Computed values

- clean W(100), one impact of a neutral 15 eV He atom, incident along the normal, on a line that passes 1.19 Å from W at the top and 1.11 Å from W 1.5 Å below the top, slab at 0 K: r2SCAN molecular dynamics (remark: one trajectory, not a mean) maximum penetration depth of He below the topmost surface atom (negative if above it) 0.41 Å, minimum projectile–W separation during the impact 1.22 Å, largest recoil energy imparted to any one tungsten atom of the target 0.60 eV